First-principles data

At the DFT (r2SCAN) level, layered hexagonal (held flat) AlN with Sc on 41.7% of the cation sites (clamped to the wurtzite phase's (0001) plane at +2% biaxial strain, one quasi-random Al28Sc20N48 cell) (remark: not checked against measurements) shows an energy relative to the wurtzite film of 81.7 meV per formula unit.

According to DFT-PBEsol, the band of the Si-H stretch of SiH2 bonded to two Si (4 modes per cell) at the reacting site before the step H* + H* → H2(g) (with both atoms from the first of two neighbouring top atoms that aren't dimerised (SiH-H and SiH-H); each site atom also has an outer H) on H-terminated Si(001)-(2×1) (lateral cell size 2.4 nm²) (remark: not checked against measurements; rough, from few k-points) has an infrared intensity (per cell, summed over both in-plane directions) of 390 km/mol.

At the r2SCAN+rVV10//rev-vdW-DF2 level, the reaction CCHC(C)CO* → CCHCC* + CO* on Ru(10-11) (remark: the same calculation in rev-vdW-DF2 missed its lab check) shows an activation barrier from the adsorbed reactant of 0.56 eV.

At the scalar-relativistic LDA level, the isolated neutral Ru–Pt diatomic system (lowest state found, impact parameter b = 0, vs. E_cm) (remark: not checked against measurements; lacks spin-orbit coupling, which matters here) shows a distance of closest approach (at 1 eV) of 1.731 Å, a distance of closest approach (at 3 eV) of 1.683 Å, a distance of closest approach (at 10 eV) of 1.569 Å, a distance of closest approach (at 30 eV) of 1.403 Å and a distance of closest approach (at 100 eV) of 1.177 Å.

At the optB88-vdW//rev-vdW-DF2 level, the dissociation of adsorbed BBr₃ into adsorbed BBr₂ and Br on W(110) (remark: the same calculation in rev-vdW-DF2 missed its lab check; the saddle is mainly another motion than the bond's breaking) shows an activation barrier from the adsorbed reactant of 0.06 eV and an energy of the transition state relative to the gas-phase reactant of -0.76 eV.

At the r2SCAN-D4/SMD//B3LYP-D4 level, the cleavage of the Si–C bond in Si(OH)₃-CH₂SiH₃ (model cluster for SiC or SiCO) by aqueous NH₂O⁻ (associative pathway, 3 additional explicit waters, etchant concentration 1 mol/L) (remark: this method missed its lab check) shows a Gibbs energy of the reactant complex relative to the separated reactants (25 °C) of -28.3 kJ/mol, a Gibbs energy of the first transition state relative to the separated reactants (Si-O forms, 25 °C) of 18.7 kJ/mol, a Gibbs energy of the intermediate relative to the separated reactants (adduct, 25 °C) of 13.8 kJ/mol, a Gibbs energy of the second transition state relative to the separated reactants (Si-C breaks and H transfer, 25 °C) of 98.0 kJ/mol and a Gibbs energy of the product complex relative to the separated reactants (25 °C) of -91.7 kJ/mol.

According to HSE06 on r2SCAN geometries, an O atom (bonded to 3 Ga; 3.19 Å from the defect) at an O vacancy (charge 0; the missing O was bonded to 2 In and 1 Zn; nearest metals Zn at 1.7 Å, In at 1.8 Å, In at 2.2 Å, Zn at 2.7 Å and Zn at 3.1 Å) in InGaZnO₄ in the amorphous state (remark: such values missed their lab check; a learned potential made the glass) has a quadrupole coupling C_Q of ¹⁷O of 3.96 MHz.

At the DFT (r2SCAN) level, GaN (P63mc) with Sn on 2.08% of the Ga sites (9.2×10²⁰ cm⁻³) (periodic array of neutral dopants, at the undoped r2SCAN lattice, no spin-orbit coupling) (remark: the same calculation in HSE06 missed its lab check) shows a calculated change in the band gap (undoped host with as many electrons in jellium) of -0.017 eV, a rise of the absorption edge (undoped host with as many electrons in jellium) of 1.316 eV, an optical effective mass (undoped host with as many electrons in jellium) of 0.419 m_e and a unscreened plasma energy (undoped host with as many electrons in jellium) of 1.73 eV.

According to r2SCAN+rVV10//rev-vdW-DF2, an atomic I overlayer on Si-terminated IrSi(011), with axes b < a < c (simulation cell of 1.57 nm² in the surface plane) (remark: not checked against measurements; lies above a mixture of thinner and denser layers in rev-vdW-DF2) has a mean formation energy per adsorbate (8.3 per nm², against I2(g)) of -1.31 eV and a mean formation energy per adsorbate (8.9 per nm², against I2(g)) of -1.22 eV.

According to transition-state theory on optB88-vdW//r2SCAN+rVV10 (no better than guessing on published processes), the initial uptake of tetrakis(ethylmethylamido)hafnium after the inhibitor butanal (100 Pa; a layer with a one-molecule gap in each cell wherever it stays) on clean Ru(0001) compared with amorphous SiO₂ with an OH density of 4.1 nm⁻² (precursor partial pressure 10 Pa) (remark: r2SCAN+rVV10 missed its lab check on sticking probabilities; first steps on ideal surfaces, not a film's selectivity; one patch of a glass that a learned potential made; the slab has a lower form; this approach missed its lab check on selectivity; uptake on Ru(0001) may be too high; uptake on SiO2 may be too high) has a log10 of the uptake rate on Ru(0001) over that on SiO2 (150 °C) of -2.8, a log10 of the uptake rate on Ru(0001) over that on SiO2 (250 °C) of -4.3 and a log10 of the uptake rate on Ru(0001) over that on SiO2 (350 °C) of -5.3.

According to r2SCAN+rVV10, a freestanding (100) film of orthorhombic TiO₂ (brookite, space group Pbca) with a thickness of 3 cation layers (Miller indices referred to a 9.2 × 5.4 × 5.1 Å cell, clean surface) (remark: not checked against measurements) has a mean cation Bader charge in cation layer 1 (counted from the face with the higher vacuum level) of 2.23 e, a mean cation Bader charge in cation layer 2 (counted from the face with the higher vacuum level) of 2.34 e and a mean cation Bader charge in cation layer 3 (counted from the face with the higher vacuum level) of 2.24 e.

At the RPBE//rev-vdW-DF2 level, Ta(NH₂)Cl₃ on N-terminated ε-TaN(10-11) (remark: the same calculation in rev-vdW-DF2 missed its lab check; some starts fell apart, so it may be short-lived) shows a formation energy (against Ta(s), HCl(g), NH3(g) and H2(g)) of -5.27 eV.

At the DD-PBE0 on HSE06 geometries level, a gallium vacancy next to arsenic at the nitrogen position in wurtzite GaN (No. 186) (charge -2, spin 1/2, about Cs symmetry, nucleus: Ga with 4 N at 1.87 to 1.98 Å, 3.09 Å from the atom with the most spin, mean of 3 alike) shows a quadrupole coupling eQVzz/h of ⁶⁹Ga of -24.4 MHz and a net spin on the atom (in its Voronoi cell) of -0.001 electrons.

At the DFT (r2SCAN) level, an O atom (bonded to 2 In and 1 Ga at 1.83 to 2.16 Å) (the lower in coupling of 2 such) in amorphous In-Ga-Zn-O (In:Ga:Zn = 2:1:1) (non-defective cell, melt-quench realization 5) (remark: such values missed their lab check; a learned potential made the glass) shows a quadrupole coupling C_Q of ¹⁷O of 5.05 MHz and a field-gradient asymmetry η of 0.56.

According to rev-vdW-DF2//r2SCAN+rVV10, the reaction O-H* + HfCp(OMe)3 → O-Hf(C5H5)(OMe)2* + MeOH (HfCp(OMe)3 = (cyclopentadienyl)trimethoxohafnium) on non-crystalline Ta₂O₅ with 4.7 surface OH groups per square nanometer (lateral cell area: 1.27 nm²) (remark: not checked against measurements; one patch of a glass that a learned potential made; the slab has a lower form) has a reaction energy (from the separated reactants to the adsorbed products) of -1.76 eV, a reaction energy (from the separated reactants to the separated products) of -0.81 eV and a desorption energy of the gaseous product of 0.95 eV.

At the PBEsol on HSE06 geometries level, an O vacancy with added 2 H (charge +2; 0.9 Å into the monoclinic HfO2 from the interface; nearest its centre are H at 1.0 Å, O at 1.8 Å and Hf at 1.9 Å) in a stack of (001)-oriented monoclinic HfO₂ on amorphous SiO₂ (remark: atoms' shifts narrowly missed their lab check; one small model of the interface) shows an initial-state Hf 4f binding-energy shift caused by the defect (one atom 3.7 Å from the defect's centre) of 0.94 eV, an initial-state O 1s binding-energy shift caused by the defect (one atom 3.9 Å from the defect's centre) of 0.71 eV, an initial-state Si 2p binding-energy shift caused by the defect (one atom 3.9 Å from the defect's centre) of 0.60 eV, an initial-state O 1s binding-energy shift caused by the defect (one atom 4.0 Å from the defect's centre) of 0.59 eV, an initial-state O 1s binding-energy shift caused by the defect (one atom 4.1 Å from the defect's centre) of 0.55 eV and an initial-state O 1s binding-energy shift caused by the defect (one atom 4.3 Å from the defect's centre) of 0.49 eV.

At the HSE06-D3(BJ)//r2SCAN+rVV10 level, a neutral Sb atom on As's site in clean GaAs(001)-β2(2×4) (2.55 nm² slab cell) (remark: r2SCAN+rVV10 missed its lab check) shows a segregation energy from the seventh atomic layer to the top atomic layer (negative if favourable) of -0.44 eV, a segregation energy from the seventh atomic layer to the third atomic layer (a fourfold site) (negative if favourable) of -0.30 eV, a segregation energy from the seventh atomic layer to the third atomic layer (a threefold site next to one anion) (negative if favourable) of -0.52 eV and a segregation energy from the seventh atomic layer to the fifth atomic layer (negative if favourable) of -0.14 eV.

At the DFT (r2SCAN) level, the boron interstitial in baddeleyite-type HfO₂ (μ_tot(q = +2) = 1 μB, μ_tot(q = +1) = 0 μB, q = +1 in a metastable atomic configuration) (remark: one charge is never the lowest (negative U)) shows a mass-weighted displacement ΔQ between the charge states (+2/+1) of 3.11 amu^½ Å and a largest displacement of an atom between the charge states (+2/+1) of 0.20 Å.

At the rev-vdW-DF2 level, the reaction Al(C2H5)3Cl* + Ti(N(CH3)2)2Cl* → Ti(N(CH3)2)2(C2H5)Cl* + Al(C2H5)2Cl* on Al-terminated γ-TiAl(110) (remark: this method missed its lab check; DFT didn't follow the whole path) shows an activation barrier from the separately adsorbed reactants of 1.20 eV.

According to ωB97X-D3(BJ), gaseous CoH(CO)4⁻ (doublet, rearranged, anion of: tetracarbonylhydridocobalt) has a Hirshfeld charge on the Co atom of -0.12 e, a Hirshfeld charge on the H atom of -0.01 e, a Hirshfeld spin population on the Co atom of 0.78 and a Hirshfeld spin population on the H atom of 0.05.

At the scalar-relativistic Hartree-Fock level, the isolated neutral S–Pt diatomic system (ΔE = E_pair − ΣE_atom, lowest electronic state identified) (remark: not checked against measurements; lacks spin-orbit coupling, which matters here) shows an interaction energy (1 Å apart) of 130.7 eV, an interaction energy (1.1 Å apart) of 80.40 eV, an interaction energy (1.2 Å apart) of 49.44 eV, an interaction energy (1.3 Å apart) of 30.09 eV, an interaction energy (1.4 Å apart) of 17.77 eV and an interaction energy (1.5 Å apart) of 9.887 eV.

According to DFT (r2SCAN), nitrogen at the coherent interface between Ir(111) and Ru(0001) (A = 0.77 nm² per solute, coincidence lattice of 1:1 surface meshes, azimuthal rotation 0°, Ru strained by 0.5% and 0.5%) (remark: not checked against measurements; an idealized interface, with no sites tried inside the Ru) has a segregation energy from an interstitial site in bulk Ir (negative if bound) (most stable site) of -0.74 eV.

At the HSE06 ΔSCF on r2SCAN+rVV10 geometries level, a Cl atom (bonded to Si; one of 3 alike) of intact adsorbed SiCl4 on bare α-Al2O3(0001) (coverage 0.73 per nm²) (remark: not checked against measurements; at best metastable, as a reacted form is lower) shows a core-level Cl 2p3/2 binding-energy shift (relative to Cl bonded to Si in gaseous SiCl4) of -0.40 eV.

According to HISS, a Si monovacancy near the interface between Si₃N₄ and Si(001) (5.5 Å on the Si side of interface 2, site bonded to 4 Si atoms) (remark: one site in one model; the same calculation in HSE06 missed its lab check) has an effective correlation energy U (charge -1) of 0.33 eV.

At the rev-vdW-DF2 level, the reaction Sc(Me-amd)Cp2* → Sc(cyclo[CCHCHCHCH])(Me-amd)(Cp)* + H* on Al/Sc-terminated Al3Sc(111) (Me-amd: N,N'-dimethylacetamidinate) (remark: this method missed its lab check; a lower path, on which other bonds change too, may exist) shows an activation barrier from the adsorbed reactant of 1.08 eV and an energy of the transition state relative to the gas-phase reactant of -0.18 eV.

According to scalar-relativistic ωB97M-V, the isolated neutral Os–Pb diatomic system (ΔE = E_pair − ΣE_atom, lowest electronic state identified) (remark: not checked against measurements) has an interaction energy (0.45 Å apart) of 8144.0 eV, an interaction energy (0.5 Å apart) of 5647.1 eV, an interaction energy (0.6 Å apart) of 2934.0 eV, an interaction energy (0.7 Å apart) of 1642.5 eV, an interaction energy (0.8 Å apart) of 960.4 eV and an interaction energy (0.9 Å apart) of 581.4 eV.

According to r2SCAN-D4//PBE0-D3(BJ), the gas-phase reaction AlCl2(OAc) → AlCl2 + OAc (remark: not checked against measurements) has a bond dissociation enthalpy at 298 K of 535.0 kJ/mol.

According to r2SCAN+rVV10//rev-vdW-DF2, the reaction Co(cyclo[C(CHCH3)CHCHCHCH])(EtCp)* → Co(EtCp)* + cyclo[C(CHCH3)CHCHCHCH]* on Al/Co-terminated CoAl(110) (remark: this method puts whole depositions too far uphill; the energy of spin polarization is rev-vdW-DF2's; the slab's lower magnetic state isn't used) has a reaction energy (each species adsorbed separately) of -1.05 eV.

According to r2SCAN+rVV10, a slab model of the tetragonal Hf₀.₅Zr₀.₅O₂ (112) surface (P42/nmc, free-standing, 8 cation layers) (indexing basis (a, b, c) = (3.6, 3.6, 5.2) Å, interleaved Hf and Zr planes, ε_∥ = -3% (biaxial), both faces bare) (remark: this method missed its lab check; the film left that phase as it relaxed, and what it became depends on the search) has a change from the bulk in the spacing between cation layers 1 and 2 (counted from the surface, mean of both faces) of -10.4 %, a change from the bulk in the spacing between cation layers 2 and 3 (counted from the surface, mean of both faces) of 6.5 %, a change from the bulk in the spacing between cation layers 3 and 4 (counted from the surface, mean of both faces) of 7.4 % and a change from the bulk in the spacing between cation layers 4 and 5 (counted from the surface, mean of both faces) of 3.3 %.

According to RPBE ΔSCF on r2SCAN+rVV10 geometries, a C atom (bonded to 2 H, C and I) of gaseous iodoethane (EtI) (isolated, in vacuum) has a core-level C 1s binding energy (from the vacuum level, calibrated to one measured line) of 291.51 eV and a core-level C 1s binding-energy shift (relative to C bonded to 4 H in gaseous CH4) of 0.67 eV.

According to optB88-vdW//rev-vdW-DF2, the reaction MoCp(CO)* → Mo(CO)* + (Cp)* on Mo(321) (remark: the same calculation in rev-vdW-DF2 missed its lab check; the barrier may be far too high, as the path may not begin at the reactant's lowest pose; DFT didn't follow the whole path) has an activation barrier from the adsorbed reactant of 0.98 eV.

According to HSE06-D3(BJ)//r2SCAN+rVV10, the reaction PH3(g) + CH3* → PH2* + CH4(g) (exchange with a surface group; the molecule's H atom bonds to the surface group's C atom, and the rest of the molecule stays on the surface) at a surface Ga atom at the trench's edge on GaAs (001) (beta2(2x4) reconstruction, otherwise clean) (adjacent As-H group, surface supercell of 2.55 nm²) (remark: not checked against measurements) has an activation barrier (from the adsorbed state) of 1.60 eV, a transition-state energy (relative to the separated reactants) of 0.65 eV and a reverse barrier (from the adsorbed products) of 1.10 eV.